Calculated properties

With GGA-PBEsol, we obtain for BAl2P2As (I-4m2) a lowest Γ-point phonon frequency excluding acoustic modes (imaginary reported as negative) of 91.80 cm⁻¹. Calculations on SrS (P63/mmc) with RS-DDH yield a calculated min. direct gap of 4.369 eV. As measured, SrS (NaCl type, Fm-3m) has a smallest direct gap of 4.83 eV (single crystal, 2 K, direct gap at X point). Calculations on MgSn2O5 (Cmcm) with r2SCAN meta-GGA (remark: without LO-TO splitting) yield a highest optical phonon frequency at Γ of 754 cm⁻¹. Calculations on Au3Rh2 (I4/mmm) with GGA-PBEsol yield a formation enthalpy of 0.2 eV atom⁻¹. With PET-MAD-S 1.6 (machine-learned potential), we obtain for ordered Li0.5Na0.5AlS2 (I-4) an elastic stiffness constant C44 of 29.05 GPa, a ν (Hill average) of 0.318, a polycrystalline longitudinal sound velocity of 5.760 km s⁻¹, a S-wave velocity of the polycrystalline material of 2.978 km s⁻¹ and a Debye temperature from elastic constants of 356.8 K. With r2SCAN+D3(BJ), we obtain for CaCdSn2O6 (Imm2) (remark: without LO-TO splitting) a highest optical phonon frequency at Γ of 753 cm⁻¹. With vdW-DF-cx, we obtain for YHBrI (P63mc) a calculated electronic band gap of 3.0 eV. Calculations on Mn2BaNAs (I4mm) with M06-SX yield a calculated electronic band gap of 0.0 eV.